r²SCAN+rVV10 gives triclinic RuRhTe6 (space group P-1, no. 2) an absorption of a small sphere in water (400 to 700 nm) of 10 μm²/μm³ and an absorption of a small sphere in water (700 to 1350 nm) of 3.7 μm²/μm³.
r²SCAN gives orthorhombic NbTiB4 (space group Immm, no. 71) an absorption of a small sphere in water (400 to 700 nm) of 17 μm²/μm³ and an absorption of a small sphere in water (700 to 1350 nm) of 5.3 μm²/μm³.
r²SCAN predicts that orthorhombic Zn2Ir3MgY3 (space group Amm2, no. 38) has an absorption of a small sphere in water (400 to 700 nm) of 14 μm²/μm³ and an absorption of a small sphere in water (700 to 1350 nm) of 4.0 μm²/μm³.
r²SCAN predicts that tetragonal Sn2Ga2Sr (space group I4/mmm, no. 139) has an absorption of a small sphere in water (400 to 700 nm) of 9.9 μm²/μm³ and an absorption of a small sphere in water (700 to 1350 nm) of 4.2 μm²/μm³.
r²SCAN predicts that monoclinic RuGe2 (space group C2/m, no. 12) has an absorption of a small sphere in water (400 to 700 nm) of 6.0 μm²/μm³ and an absorption of a small sphere in water (700 to 1350 nm) of 1.5 μm²/μm³.
r²SCAN gives orthorhombic Zr2B3 (space group Cmcm, no. 63) an absorption of a small sphere in water (400 to 700 nm) of 13 μm²/μm³ and an absorption of a small sphere in water (700 to 1350 nm) of 5.7 μm²/μm³.
r²SCAN gives cubic InRh4La (space group F-43m, no. 216) an absorption of a small sphere in water (400 to 700 nm) of 16 μm²/μm³ and an absorption of a small sphere in water (700 to 1350 nm) of 3.8 μm²/μm³.
r²SCAN gives Sc3Mg3PdAu2 (space group P-62m) an absorption of a small sphere in water (400 to 700 nm) of 26 μm²/μm³ and an absorption of a small sphere in water (700 to 1350 nm) of 5.0 μm²/μm³.
r²SCAN gives Heusler InCu2Pr an absorption of a small sphere in water (400 to 700 nm) of 15 μm²/μm³ and an absorption of a small sphere in water (700 to 1350 nm) of 6.7 μm²/μm³.
r²SCAN predicts that B20 GaPt has an absorption of a small sphere in water (400 to 700 nm) of 11 μm²/μm³ and an absorption of a small sphere in water (700 to 1350 nm) of 4.0 μm²/μm³.
r²SCAN gives hexagonal Ru3Zr3Ge2Si (space group P-62m, no. 189) an absorption of a small sphere in water (400 to 700 nm) of 10 μm²/μm³ and an absorption of a small sphere in water (700 to 1350 nm) of 4.4 μm²/μm³.
r²SCAN gives AgAu4Zn (space group C2/m) an absorption of a small sphere in water (400 to 700 nm) of 32 μm²/μm³ and an absorption of a small sphere in water (700 to 1350 nm) of 1.1 μm²/μm³.